Calculated properties

La_Hf defect at the head-to-tail 90° (011) domain wall in Pca21 HfO<sub>2</sub>, twin operation (a,c,b) swapping the b and c axes, q = -1, defect position (0.5, 0.5, 0) in the non-polar parent cell, wall area per defect 74 Å² by HSE06 on r2SCAN+rVV10 geometries (remark: not checked against measurements; the two domains differ here, though by symmetry they shouldn't; the periodic cell distorts the wall's potential step; uncorrected for its images' field, which can attract the wall) => size of its energy difference between the two domains 0.072 eV
carbon [Fd-3m], substitutional O complexed with a lattice vacancy (OC–VC), charge 0, spin 1, about C3v symmetry, nucleus: C with 4 C at 1.53 to 1.55 Å, 2.44 Å from the atom with the most spin, mean of 3 alike by PBEsol on HSE06 geometries => isotropic ¹³C hyperfine coupling a 13.1 MHz, axial ¹³C hyperfine coupling b (A∥ = a + 2b) 1.81 MHz, net spin on the atom (in its Voronoi cell) 0.028 electrons
the gas-phase reaction Ti(vinyl)Cl3 → TiHCl3 + C2H2 by transition-state theory on ωB97M-V (remark: not checked against measurements; the saddle lies below the separated products) => log10 of the high-pressure rate constant in s⁻¹ (200 °C) -6.7, log10 of the high-pressure rate constant in s⁻¹ (300 °C) -3.2, log10 of the high-pressure rate constant in s⁻¹ (400 °C) -0.7
amorphous In-Ga oxide (In:Ga = 2:1), In atom (neighbours O at 2.12, 2.18, 2.26, 2.27, 2.31 and 2.37 Å; nearest metal In at 3.26 Å; 5.87 Å from the defect) at an O vacancy holding one H (charge 0; as H on metal; the missing O was bonded to 2 In and 1 Ga; nearest metals Ga at 1.9 Å, In at 2.2 Å, In at 2.3 Å, In at 3.4 Å and In at 3.5 Å) by LAK on r2SCAN geometries (remark: a learned potential made the glass; this form is never the stable one in HSE06) => net s spin on the atom (in its PAW sphere) 0.001 electrons, net p spin on the atom (in its PAW sphere) 0.001 electrons, net d spin on the atom (in its PAW sphere) 0.000 electrons